First-principles data

Task: estimate the HISS result for H_i point defect near the interface of a-HfO2 on a-In2O3 (on the a-In2O3 side, 4.9 Å from interface 1, bonds: 1 O at charge +1, 1 In at charge -1) (remark: one site in one model; shallow levels aren't counted).
Answer: thermodynamically stable charge state for all Fermi levels in the gap of amorphous In2O3 1 e